Simulation summary

Compound & Symmetry & System & Functional & Cell volume per atom [Å3/atom] \\
\hline
ScInN2 & R-3m & +3% uniaxial strain along [1-100] & DFT-PBEsol & 12.2 \\